Compound; Case; Theory; Remark; Atoms-in-molecules (AIM) charge on Cl with the core vacancy present and its charge counted [e]; Increase in the adsorbate's Bader electron population with the core hole (an overestimate of the charge transfer)
clean CoSi2(111) with the surface stacking sequence Si/Co/Si; "Cl atom (bonded to Ta; Cl-Ta 2.36 Å) of intact adsorbed TaCl5, surface concentration Γ = 0.91 nm⁻²"; r2SCAN on r2SCAN+rVV10 geometries; "at best metastable, as a reacted form is lower; a charge-transfer final state, so the main line may lie higher"; 0.03; 0.80